First-principles data

- Zr$_4$CrN$_5$ (R$\bar{3}$m, #166), uniaxial strain ∥ [0001]: +3.6%, transverse dimensions constant: r2SCAN net moment 0.22 μB per atom
- Pt$_4$NiCu$_5$ (P4/mmm, #123), (001) plane strained biaxially by +2%, remaining dimensions unchanged: LDA net moment 0.05 μB per atom
- RbCrVCl$_6$ (P$\bar{3}$1c, #163): TASK net moment 0.67 μB per atom
- praseodymium(III) bromide (Cmcm, #63): r²SCAN+D3(BJ) net moment 0.50 μB per atom
- FePdNi (Amm2, #38): rMS-RPBEl net moment 1.35 μB per atom
- Fe$_3$Co$_2$Ni$_7$ (C2, #5): PBEsol net moment 1.29 μB per atom
- TaCo$_2$Ni (I$\bar{4}$m2, #119), [100], [001] shear strain component = +4.5%: rev-vdW-DF2 net moment 0.38 μB per atom
- CrMnSe4 (C2/m): HSE06 net moment 0.88 μB per atom
- MnCoNi$_{14}$ (Amm2, #38), uniaxially strained by -2.4% along [010]: HSE06 net moment 1.08 μB per atom
- CrCoPt$_6$ (P4mm, #99), (001) plane strained biaxially by +2%, remaining dimensions unchanged: HSE06 net moment 0.00 μB per atom
- NaMnAsO$_4$ (I$\bar{4}$, #82), collinear up-up-down state: PBEsol net moment 0.24 μB per atom
- Co$_2$NiAg$_3$ (P3m1, #156), +1% isotropic strain within the (0001) plane: PBEsol net moment 0.68 μB per atom
- CsMnOsO$_6$ (P$\bar{3}$1m, #162): r2SCAN net moment 0.24 μB per atom
- ScMnPd$_2$ (P4/mmm, #123): r2SCAN net moment 0.98 μB per atom
- MoVTe4 (P-3m1), -2% biaxial strain in the (0001) plane: rev-vdW-DF2 net moment 0.14 μB per atom
- TaCo (R$\bar{3}$m, #166): HISS (remark: doubtful: it relaxed to a cell whose proportions differ from the given one's by over 8%) net moment 0.94 μB per atom
- CaRhF$_6$ (R$\bar{3}$, #148): optB86b-vdW net moment 0.12 μB per atom
- Cu2MnF6 (C2/m): PBEsol+SOC net moment 0.33 μB per atom
- Mn$_2$AlZn (P4/mmm, #123): PBEsol net moment 1.27 μB per atom
- CoNiAgCu (Pmm2), -0.5% uniaxial strain along [001]: PBEsol net moment 0.50 μB per atom
- ordered Hf$_{0.5}$Zr$_{0.5}$Fe$_2$ (P$\bar{3}$m1, #164): rev-vdW-DF2 net moment 1.03 μB per atom
- V5Ag7 (C2/m), on the lattice of V5Pd7: PBEsol (remark: doubtful) net moment 0.10 μB per atom
- manganese monogermanide (P2$_1$3, #198), uniaxial strain ∥ [001]: +3%, transverse dimensions constant: PBEsol net moment 0.97 μB per atom [measured: unstrained MnGe (B20, P213): saturation moment per atom = 0.95 μB (in a saturating field, 5 K, approximate; field-induced technical saturation above about 13 T, helimagnet, magnetization curves)]
- PdPt$_4$Ni$_3$ (I4/mmm, #139): optB86b-vdW net moment 0.42 μB per atom
- BaV$_2$SnO$_6$ (P4/mmm, #123): LDA+SOC net moment 0.04 μB per atom
- Co$_2$Cu$_3$In$_5$ (P3m1, #156), pressure: 12 GPa: PBEsol (remark: doubtful: the run may have ended in a false, metastable or unconverged electronic or spin state) net moment 0.08 μB per atom
- EuZnSbF (P4/nmm, #129): PBEsol net moment 1.73 μB per atom
- Sr$_5$Co$_2$TaO$_{10}$ (P1, #1): PBE+U net moment 0.28 μB per atom
- VSnO$_4$ (Pmn2$_1$, #31): r2SCAN net moment 0.17 μB per atom
- Mn3Fe3Co2Ni2 (P4mm), -0.75% biaxial strain in the (001) plane: SOGGA (remark: doubtful) net moment 0.78 μB per atom
- Np$_2$Rh$_2$Sn (P4/mbm, #127): r2SCAN net moment 1.44 μB per atom
- SrNiSb2O6 (R3), on the lattice of SrPdSb2O6: r2SCAN net moment 0.20 μB per atom